Relaxed structures from a DFT study of Mn on Al's site in InAl3P4 (P-43m)

They can include metastable forms and reference structures, such as a clean host or a free molecule. Learned potentials proposed many of the starting structures, and made any amorphous part.

A periodic cell (Al17In6MnP24, charge -1, net moment 5 μB), relaxed in HSE06:
48
Lattice="-5.5794 -5.5794 5.5794 -5.5794 5.5794 5.5794 -5.5794 0 -11.1589" pbc="T T T"
P -7.038 -1.446 -9.698
Al -8.392 -0.016 -8.338
P -9.718 -1.479 -7.01
P -7.1 1.415 -7.006
Al -8.353 -2.823 -5.576
In -5.609 -0.002 -5.59
Al -8.388 2.757 -5.581
P -9.645 -4.162 -4.15
P -7.034 -1.466 -4.11
P -9.718 1.446 -4.11
Mn -11.163 -2.789 -2.789
Al -5.584 -2.791 -2.779
Al -8.355 0.01 -2.769
Al -2.791 0.003 -2.79
Al -11.16 2.789 -2.79
P -7.041 -4.129 -1.453
P -12.603 1.447 -1.47
P -7.013 1.479 -1.458
P -9.702 4.134 -1.46
P -4.125 -1.451 -1.449
P -9.634 -1.425 -1.426
Al -8.356 -2.766 0.007
In -16.71 -0.002 0.009
In -11.136 -0.013 -0.019
In -5.584 0.004 0.005
Al -8.374 2.796 -0.007
P -9.696 -4.137 1.437
P -12.601 -1.477 1.431
P -7.036 4.13 1.448
P -7.026 -1.448 1.48
P -9.71 1.469 1.457
P -4.122 1.451 1.455
Al -11.147 -2.791 2.761
Al -5.596 -2.79 2.818
Al -13.93 -0.015 2.757
Al -8.371 0.019 2.79
Al -5.579 2.79 2.779
P -7.046 -4.136 4.142
P -9.715 -1.45 4.1
P -7.034 1.471 4.122
P -4.127 4.112 4.11
Al -8.385 -2.767 5.574
In -11.155 0.004 5.572
In -5.604 -0.012 5.593
Al -8.368 2.796 5.589
P -7.105 -1.422 7.003
P -9.729 1.478 7.04
Al -8.385 0.009 8.349

A periodic cell (Al17In6MnP24, charge +4), relaxed in HSE06:
48
Lattice="-5.5794 -5.5794 5.5794 -5.5794 5.5794 5.5794 -5.5794 0 -11.1589" pbc="T T T"
P -6.934 1.627 -7.163
Al -8.344 -2.725 -5.603
In -11.118 -0.011 -5.584
In -5.496 -0.015 -5.567
Al -8.402 2.866 -5.553
P -7.037 -1.428 -4.142
P -9.689 1.453 -4.136
P -12.601 4.096 -4.116
P -9.837 -3.951 -3.974
P -12.532 -1.556 -3.973
Mn -11.169 -2.767 -2.778
Al -8.35 0.018 -2.826
Al -2.781 -0.043 -2.797
Al -11.151 2.772 -2.783
Al -13.966 0.014 -2.744
Al -5.6 2.782 -2.75
P -9.793 -1.547 -1.597
P -7.049 -4.076 -1.5
P -4.114 -1.46 -1.453
P -9.706 4.099 -1.451
P -7.043 1.43 -1.438
P -12.635 1.464 -1.446
Al -8.36 -2.806 0.011
In -11.202 -0.008 -0.002
In -5.565 -0.017 0.006
In -0.076 -0.022 -0.017
Al -8.365 2.76 0.013
P -7.042 -1.453 1.438
P -9.689 1.403 1.435
P -7.04 4.114 1.436
P -9.697 -4.08 1.48
P -12.622 -1.432 1.479
P -4.107 1.489 1.496
Al -5.566 -2.794 2.744
Al -2.8 -0.046 2.726
Al -8.373 -0.038 2.791
Al -11.118 2.789 2.752
Al -5.628 2.779 2.807
Al -13.947 -0.036 2.858
P -7.031 -4.089 4.098
P -9.7 -1.464 4.144
P -4.125 -1.452 4.11
P -4.142 4.137 4.129
P -7.054 1.404 4.15
Al -8.372 -2.815 5.565
In -11.173 -0.014 5.563
Al -8.378 2.762 5.565
P -9.691 1.433 7.022

A periodic cell (Al17In6MnP24, charge +4), relaxed in HSE06:
48
Lattice="-5.5794 -5.5794 5.5794 -5.5794 5.5794 5.5794 -5.5794 0 -11.1589" pbc="T T T"
In -5.619 0.04 -11.105
P -7.03 -1.45 -9.676
P -7.117 1.51 -7.069
P -9.716 -1.46 -7.01
In -5.508 0.051 -5.652
Al -8.303 -2.743 -5.615
In -11.163 -0.035 -5.557
Al -8.44 2.814 -5.555
P -6.981 -1.423 -4.128
P -9.735 1.432 -4.121
P -9.597 -4.041 -4.04
Mn -11.167 -2.768 -2.788
Al -8.321 0.041 -2.834
Al -2.771 -0.008 -2.785
Al -11.165 2.78 -2.792
Al -5.598 2.786 -2.803
P -7.01 -4.107 -1.486
P -9.608 -1.493 -1.505
P -12.611 1.441 -1.46
P -7.026 1.462 -1.456
P -9.704 4.106 -1.47
P -4.078 -1.455 -1.446
Al -8.309 -2.811 0.015
In -11.177 -0.043 -0.046
In -5.608 -0.034 -0.05
Al -8.378 2.773 -0.015
P -12.609 -1.474 1.424
P -9.69 1.412 1.409
P -7.072 4.113 1.447
P -9.691 -4.108 1.477
P -7.02 -1.443 1.481
P -4.138 1.478 1.494
Al -5.572 -2.787 2.802
Al -13.897 -0.062 2.82
Al -8.386 -0.013 2.785
Al -2.824 -0.037 2.774
Al -11.082 2.788 2.764
Al -5.635 2.79 2.822
P -7.031 -4.104 4.122
P -9.738 -1.453 4.092
P -7.079 1.42 4.159
P -4.178 4.157 4.162
Al -8.434 -2.819 5.513
In -11.128 -0.048 5.616
Al -8.357 2.797 5.609
P -9.725 1.474 7.027
P -7.163 -1.511 7.081
Al -8.441 0.027 8.414

A periodic cell (Al17In6MnP24, charge -2, net moment 4 μB), relaxed in HSE06:
48
Lattice="-5.5794 -5.5794 5.5794 -5.5794 5.5794 5.5794 -5.5794 0 -11.1589" pbc="T T T"
P -7.033 -1.438 -9.694
P -9.713 -1.476 -7.006
P -7.1 1.411 -7.005
In -11.134 -5.56 -5.568
Al -8.357 -2.84 -5.573
In -5.596 0.003 -5.589
Al -8.392 2.747 -5.587
P -9.647 -4.16 -4.134
P -7.036 -1.466 -4.123
P -9.71 1.439 -4.106
Mn -11.178 -2.79 -2.79
Al -5.585 -2.779 -2.785
Al -8.34 0.008 -2.764
Al -2.795 -0.008 -2.792
Al -11.161 2.775 -2.795
P -7.032 -4.125 -1.452
P -12.599 1.444 -1.465
P -7.008 1.486 -1.453
P -9.704 4.133 -1.47
P -4.122 -1.457 -1.448
P -9.632 -1.43 -1.438
Al -8.35 -2.754 0.003
In -11.13 -0.022 -0.019
In -5.589 -0.015 0.002
Al -8.376 2.809 -0.01
P -9.686 -4.128 1.439
P -12.606 -1.481 1.426
P -4.136 1.454 1.449
P -7.023 -1.452 1.49
P -9.711 1.471 1.452
P -7.037 4.127 1.453
Al -11.148 -2.781 2.759
Al -5.587 -2.791 2.824
Al -13.918 -0.013 2.762
Al -8.377 0.011 2.783
Al -2.82 -0.003 2.815
Al -5.582 2.787 2.79
P -7.052 -4.135 4.135
P -9.713 -1.453 4.099
P -7.044 1.464 4.124
P -4.132 4.117 4.114
Al -8.383 -2.771 5.578
In -11.155 -0.012 5.572
In -5.604 -0.003 5.595
Al -8.36 2.8 5.597
P -7.115 -1.416 7.004
P -9.731 1.48 7.033
Al -8.39 0.022 8.351

A periodic cell (Al17In6MnP24, charge +4, net moment 2 μB), relaxed in HSE06:
48
Lattice="-5.5794 -5.5794 5.5794 -5.5794 5.5794 5.5794 -5.5794 0 -11.1589" pbc="T T T"
P -7.116 1.495 -7.053
P -9.696 -1.441 -7.004
Al -8.304 -2.738 -5.599
In -11.168 -0.039 -5.553
In -5.522 0.047 -5.633
Al -8.426 2.831 -5.559
In -11.166 -5.522 -5.53
P -6.99 -1.401 -4.159
P -9.605 -4.072 -4.085
P -9.73 1.458 -4.128
Al -8.354 0.007 -2.857
Mn -11.167 -2.812 -2.788
Al -2.788 -0.024 -2.809
Al -11.156 2.809 -2.797
Al -5.574 2.773 -2.772
Al -13.982 0.006 -2.742
P -6.988 -4.104 -1.47
P -9.658 -1.492 -1.506
P -4.118 -1.471 -1.461
P -12.609 1.465 -1.465
P -9.693 4.127 -1.465
P -7.081 1.434 -1.446
Al -8.343 -2.835 -0.022
In -11.183 -0.04 -0.022
In -5.545 -0.01 -0.049
Al -8.384 2.787 0.009
P -1.468 -1.425 1.447
P -9.703 1.419 1.425
P -9.69 -4.104 1.471
P -12.611 -1.478 1.455
P -7.076 -1.49 1.499
P -4.18 1.454 1.482
P -7.043 4.115 1.458
Al -11.133 2.789 2.745
Al -5.498 -2.788 2.792
Al -13.894 -0.036 2.837
Al -8.395 -0.004 2.813
Al -2.823 -0.016 2.758
Al -5.625 2.787 2.824
P -7.063 -4.084 4.086
P -9.717 -1.461 4.134
P -7.048 1.424 4.158
Al -8.422 -2.83 5.569
In -11.16 -0.029 5.603
Al -8.356 2.788 5.578
P -9.684 1.458 7.026
P -7.104 -1.505 7.081
P -9.748 -1.415 9.728

A periodic cell (Al17In6MnP24, charge +2, net moment 2 μB), relaxed in DD-RSH-CAM:
48
Lattice="-5.5794 -5.5794 5.5794 -5.5794 5.5794 5.5794 -5.5794 0 -11.1589" pbc="T T T"
P -7.045 -1.443 -9.678
P -9.732 -1.484 -7.001
P -7.183 1.435 -7.019
Al -8.312 -2.765 -5.605
In -5.521 0.047 -5.624
Al -8.431 2.818 -5.551
In -11.164 -0.038 -5.542
P -7.002 -1.42 -4.164
P -9.571 -4.134 -4.127
P -9.725 1.445 -4.113
Mn -11.167 -2.79 -2.783
Al -8.306 0.041 -2.83
Al -2.788 -0.016 -2.79
Al -11.161 2.792 -2.791
P -7 -4.12 -1.466
P -9.554 -1.453 -1.461
P -4.107 -1.471 -1.457
P -12.595 1.45 -1.466
P -7.015 1.487 -1.467
P -9.694 4.131 -1.481
Al -8.295 -2.814 0.032
In -11.156 -0.037 -0.04
In -5.595 -0.029 -0.028
In -0.054 0.046 0.04
Al -8.373 2.791 -0.013
P -9.67 -4.118 1.449
P -12.59 -1.482 1.427
P -9.694 1.435 1.426
P -7.021 -1.445 1.48
P -4.163 1.466 1.469
P -7.048 4.113 1.455
Al -11.136 -2.796 2.766
Al -5.6 -2.797 2.81
Al -13.878 -0.041 2.805
Al -8.372 -0.004 2.788
Al -2.868 -0.042 2.772
Al -11.139 2.793 2.759
Al -5.614 2.795 2.822
P -7.066 -4.115 4.131
P -9.716 -1.447 4.097
P -7.052 1.431 4.155
P -4.162 4.156 4.16
Al -8.443 -2.813 5.544
In -11.143 -0.024 5.599
Al -8.366 2.787 5.597
P -7.189 -1.45 7.036
P -9.723 1.481 7.048
Al -8.431 0.038 8.411

A periodic cell (Al17In6MnP24, charge +1, net moment 3 μB), relaxed in DD-RSH-CAM:
48
Lattice="-5.5794 -5.5794 5.5794 -5.5794 5.5794 5.5794 -5.5794 0 -11.1589" pbc="T T T"
In -5.624 0.041 -11.109
P -7.057 -1.443 -9.678
P -9.728 -1.483 -7.005
P -7.18 1.44 -7.007
Al -8.303 -2.775 -5.61
In -5.533 0.039 -5.633
In -11.172 -0.04 -5.541
Al -8.439 2.806 -5.545
P -6.994 -1.43 -4.16
P -9.568 -4.133 -4.143
P -9.735 1.44 -4.105
Mn -11.164 -2.797 -2.787
Al -8.303 0.039 -2.83
Al -2.79 -0.006 -2.789
Al -11.161 2.804 -2.79
P -6.991 -4.129 -1.469
P -4.114 -1.465 -1.464
P -9.551 -1.439 -1.453
P -12.588 1.443 -1.475
P -7.009 1.473 -1.472
P -9.681 4.132 -1.483
Al -8.294 -2.817 0.014
In -11.149 -0.038 -0.042
In -5.587 -0.012 -0.016
Al -8.358 2.792 -0.019
P -9.678 -4.119 1.436
P -12.591 -1.48 1.427
P -9.682 1.436 1.425
P -7.021 -1.45 1.469
P -4.17 1.451 1.47
P -7.045 4.117 1.462
Al -11.136 -2.796 2.766
Al -5.607 -2.795 2.813
Al -13.876 -0.023 2.792
Al -8.37 -0.01 2.789
Al -2.865 -0.024 2.786
Al -11.131 2.788 2.762
Al -5.615 2.787 2.817
P -7.063 -4.116 4.145
P -9.718 -1.453 4.106
P -7.06 1.435 4.158
P -4.168 4.146 4.158
Al -8.447 -2.813 5.567
In -11.15 -0.012 5.591
Al -8.382 2.793 5.6
P -7.19 -1.437 7.035
P -9.733 1.475 7.052
Al -8.438 0.04 8.408

A periodic cell (Al17In6MnP24, net moment 4 μB), relaxed in DD-RSH-CAM:
48
Lattice="-5.5794 -5.5794 5.5794 -5.5794 5.5794 5.5794 -5.5794 0 -11.1589" pbc="T T T"
P -7.039 -1.436 -9.686
P -9.688 -1.47 -7.025
P -7.146 1.444 -6.97
Al -8.308 -2.799 -5.611
In -11.16 -0.038 -5.564
In -5.557 0.031 -5.598
Al -8.435 2.792 -5.545
P -9.604 -4.136 -4.19
P -7.008 -1.446 -4.137
P -9.726 1.432 -4.095
Mn -11.158 -2.794 -2.79
Al -8.35 -0.011 -2.787
Al -2.79 -0.014 -2.792
Al -11.162 2.792 -2.79
Al -5.591 2.791 -2.811
P -12.59 1.432 -1.481
P -7.035 1.465 -1.468
P -9.698 4.14 -1.48
P -7.013 -4.116 -1.444
P -9.603 -1.452 -1.388
P -4.122 -1.458 -1.447
Al -8.321 -2.791 0.043
In -11.148 -0.03 -0.011
In -5.602 -0.011 -0.005
Al -8.373 2.8 -0.016
P -12.628 -1.465 1.445
P -9.701 1.46 1.442
P -4.154 1.456 1.44
P -7.033 4.12 1.449
P -9.689 -4.119 1.468
P -7.022 -1.454 1.495
Al -5.574 -2.788 2.81
Al -13.916 0.018 2.785
Al -8.373 0.012 2.79
Al -2.827 0.013 2.784
Al -11.146 2.792 2.789
Al -5.597 2.782 2.794
P -7.051 -4.123 4.112
P -9.719 -1.458 4.087
P -7.041 1.449 4.147
P -4.158 4.127 4.132
Al -8.423 -2.8 5.535
In -5.591 -5.548 5.59
In -11.142 -0.006 5.578
Al -8.368 2.797 5.599
P -7.15 -1.455 6.975
P -9.708 1.463 7.05
Al -8.396 -0.006 8.374

A periodic cell (Al17In6MnP24, charge -1, net moment 5 μB), relaxed in DD-RSH-CAM:
48
Lattice="-5.5794 -5.5794 5.5794 -5.5794 5.5794 5.5794 -5.5794 0 -11.1589" pbc="T T T"
P -9.719 -1.487 -7.009
P -7.123 1.396 -6.988
Al -8.343 -2.824 -5.582
In -5.609 -0.009 -5.584
Al -8.398 2.755 -5.574
P -9.621 -4.182 -4.168
P -7.037 -1.47 -4.104
P -9.721 1.444 -4.102
Mn -11.162 -2.788 -2.789
Al -5.586 -2.791 -2.776
Al -8.345 0.018 -2.766
Al -2.792 0.002 -2.79
Al -11.16 2.793 -2.789
P -7.042 -4.128 -1.453
P -4.123 -1.454 -1.452
P -12.601 1.446 -1.477
P -7.009 1.486 -1.455
P -9.698 4.131 -1.462
P -9.609 -1.406 -1.406
Al -8.345 -2.765 0.016
In -16.71 -0.009 0.002
In -11.133 -0.005 -0.011
In -5.583 0.002 0.004
Al -8.373 2.797 -0.006
P -9.691 -4.136 1.438
P -12.6 -1.484 1.429
P -7.024 -1.445 1.487
P -1.463 -1.447 1.462
P -9.706 1.476 1.463
P -4.12 1.451 1.454
P -7.038 4.129 1.451
Al -11.145 -2.793 2.758
Al -5.598 -2.792 2.821
Al -13.92 -0.023 2.758
Al -8.371 0.021 2.79
Al -2.822 -0.024 2.821
Al -5.578 2.789 2.776
P -7.051 -4.136 4.142
P -9.717 -1.449 4.092
P -7.037 1.478 4.116
P -4.124 4.107 4.105
Al -8.395 -2.765 5.565
In -11.155 0.003 5.572
In -5.605 -0.005 5.585
Al -8.369 2.797 5.588
P -7.129 -1.403 6.984
P -9.733 1.486 7.038
Al -8.395 0.017 8.346

A periodic cell (Al17In6MnP24, charge +4), relaxed in DD-RSH-CAM with forces of up to 0.13 eV/Å left:
48
Lattice="-5.5794 -5.5794 5.5794 -5.5794 5.5794 5.5794 -5.5794 0 -11.1589" pbc="T T T"
P -7.038 -1.447 -9.685
P -7.081 1.637 -7.121
P -9.732 4.157 -6.981
Al -8.31 -2.762 -5.627
In -5.502 0.061 -5.641
In -11.135 -0.064 -5.547
Al -8.428 2.813 -5.525
P -7.008 -1.411 -4.183
P -9.721 1.438 -4.094
P -9.658 -3.949 -4.031
P -12.702 -1.594 -4.011
Mn -11.164 -2.715 -2.788
Al -8.332 -0.01 -2.828
Al -2.793 -0.029 -2.785
Al -11.164 2.795 -2.788
Al -5.596 2.78 -2.792
Al -13.99 0.013 -2.742
P -7.007 -4.1 -1.485
P -9.624 -1.588 -1.54
P -4.109 -1.468 -1.452
P -12.601 1.447 -1.473
P -7.048 1.459 -1.458
P -9.695 4.129 -1.481
In -11.178 -0.078 -0.055
Al -8.305 -2.833 0.036
In -5.582 -0.026 -0.01
Al -8.378 2.778 -0.007
P -9.687 1.402 1.406
P -9.693 -4.101 1.473
P -7.028 -1.457 1.454
P -12.62 -1.45 1.461
P -4.157 1.478 1.486
P -7.06 4.115 1.456
Al -11.113 2.784 2.739
Al -5.576 -2.789 2.787
Al -13.924 -0.015 2.804
Al -8.378 -0.038 2.775
Al -2.803 -0.01 2.776
Al -5.624 2.787 2.835
P -7.044 -4.103 4.111
P -9.721 -1.462 4.118
P -4.118 -1.45 4.117
P -7.07 1.392 4.174
Al -8.429 -2.827 5.535
In -5.645 -5.509 5.636
In -11.145 -0.037 5.593
Al -8.368 2.782 5.588
P -9.708 1.464 7.039

A periodic cell (Al17In6MnP24, charge +4), relaxed in DD-RSH-CAM:
48
Lattice="-5.5794 -5.5794 5.5794 -5.5794 5.5794 5.5794 -5.5794 0 -11.1589" pbc="T T T"
P -7.041 -1.447 -9.667
P -9.72 -1.491 -6.992
P -7.18 1.451 -7.035
In -5.508 0.054 -5.661
Al -8.283 -2.761 -5.608
In -11.161 -0.035 -5.551
Al -8.456 2.801 -5.561
In -11.2 -5.527 -5.511
P -9.539 -4.104 -4.086
P -6.981 -1.425 -4.121
P -9.738 1.432 -4.112
Mn -11.172 -2.762 -2.795
Al -2.775 -0.025 -2.779
Al -8.302 0.058 -2.826
Al -11.164 2.787 -2.794
P -7.025 -4.101 -1.504
P -9.535 -1.46 -1.459
P -12.602 1.438 -1.474
P -7 1.479 -1.456
P -9.695 4.112 -1.48
P -4.076 -1.466 -1.442
Al -8.292 -2.806 0.044
In -11.168 -0.044 -0.047
In -5.608 -0.043 -0.044
Al -8.371 2.783 -0.028
P -12.602 -1.5 1.399
P -9.676 1.429 1.404
P -7.075 4.11 1.448
P -9.675 -4.115 1.484
P -7.011 -1.437 1.499
P -4.134 1.484 1.5
Al -11.168 -2.793 2.754
Al -5.589 -2.79 2.823
Al -13.876 -0.084 2.793
Al -2.853 -0.059 2.787
Al -8.379 0.004 2.783
Al -11.077 2.79 2.763
Al -5.635 2.794 2.827
P -7.06 -4.104 4.122
P -9.745 -1.44 4.061
P -7.085 1.436 4.163
P -4.181 4.16 4.157
Al -8.461 -2.799 5.506
In -11.12 -0.059 5.627
Al -8.363 2.801 5.627
P -7.229 -1.449 7.022
P -9.746 1.487 7.034
Al -8.458 0.041 8.41

A periodic cell (Al17In6MnP24, charge -2, net moment 4 μB), relaxed in DD-RSH-CAM with forces of up to 0.11 eV/Å left:
48
Lattice="-5.5794 -5.5794 5.5794 -5.5794 5.5794 5.5794 -5.5794 0 -11.1589" pbc="T T T"
P -7.034 -1.438 -9.691
P -9.714 -1.483 -7.003
P -7.122 1.388 -6.985
In -11.138 -5.566 -5.58
Al -8.348 -2.845 -5.583
In -5.591 -0.003 -5.579
Al -8.404 2.74 -5.578
P -9.624 -4.185 -4.154
P -7.041 -1.469 -4.121
P -9.714 1.434 -4.097
Mn -11.176 -2.792 -2.791
Al -5.588 -2.776 -2.784
Al -8.326 0.017 -2.759
Al -2.796 -0.013 -2.792
Al -11.162 2.775 -2.795
P -4.118 -1.461 -1.451
P -12.596 1.439 -1.472
P -9.703 4.132 -1.474
P -7.031 -4.123 -1.449
P -9.61 -1.408 -1.418
P -7.002 1.495 -1.448
Al -8.34 -2.75 0.011
In -11.126 -0.01 -0.005
In -5.588 -0.023 0
Al -8.376 2.815 -0.01
P -9.679 -4.125 1.442
P -12.607 -1.487 1.422
P -4.137 1.454 1.447
P -7.02 -1.452 1.498
P -9.704 1.481 1.46
P -7.039 4.123 1.458
Al -11.147 -2.779 2.755
Al -5.588 -2.792 2.828
Al -13.905 -0.021 2.766
Al -8.378 0.008 2.783
Al -2.832 -0.01 2.813
Al -5.58 2.788 2.789
P -7.06 -4.133 4.132
P -9.715 -1.453 4.091
P -7.052 1.472 4.116
P -4.127 4.113 4.112
Al -8.394 -2.768 5.57
In -11.156 -0.021 5.573
In -5.608 0.009 5.582
Al -8.359 2.804 5.597
P -7.136 -1.395 6.983
P -9.737 1.488 7.028
Al -8.403 0.032 8.347

A periodic cell (Al17In6MnP24, charge +4, net moment 4 μB), relaxed in DD-RSH-CAM:
48
Lattice="-5.5794 -5.5794 5.5794 -5.5794 5.5794 5.5794 -5.5794 0 -11.1589" pbc="T T T"
P -9.707 -1.457 -6.988
P -7.187 1.453 -7.012
Al -8.282 -2.748 -5.608
In -5.518 0.052 -5.644
In -11.168 -5.519 -5.524
In -11.181 -0.05 -5.537
Al -8.446 2.819 -5.546
P -6.979 -1.402 -4.165
P -9.532 -4.111 -4.125
P -9.739 1.452 -4.109
Mn -11.166 -2.81 -2.79
Al -8.327 0.009 -2.85
Al -2.789 -0.026 -2.809
Al -11.156 2.812 -2.796
Al -5.562 2.769 -2.794
P -6.985 -4.099 -1.483
P -9.578 -1.455 -1.464
P -4.117 -1.469 -1.463
P -12.6 1.461 -1.484
P -7.065 1.458 -1.456
P -9.683 4.131 -1.473
Al -8.31 -2.826 -0.008
In -11.171 -0.047 -0.036
In -5.556 -0.018 -0.043
Al -8.377 2.793 0.001
P -12.598 -1.493 1.44
P -9.689 1.43 1.425
P -9.672 -4.103 1.463
P -7.059 -1.485 1.52
P -1.476 -1.424 1.453
P -4.184 1.457 1.49
P -7.046 4.117 1.462
Al -11.129 2.791 2.739
Al -5.509 -2.79 2.815
Al -13.868 -0.055 2.82
Al -8.395 -0.005 2.813
Al -2.849 -0.037 2.771
Al -5.631 2.788 2.827
P -7.083 -4.085 4.097
P -9.737 -1.451 4.115
P -7.057 1.432 4.159
P -4.177 4.159 4.153
Al -8.455 -2.818 5.557
In -11.16 -0.025 5.607
Al -8.362 2.79 5.584
P -7.185 -1.468 7.04
P -9.704 1.478 7.031
Al -8.428 0.011 8.408
